We ran rSCAN on AcAg2BSe3S (P1) (remark: doubtful: it includes the strain energy of another functional's geometry) and found that its mixing energy relative to AcAg2BS4 and AcAg2BSe4 in the I222 structure is 3.531 meV per atom.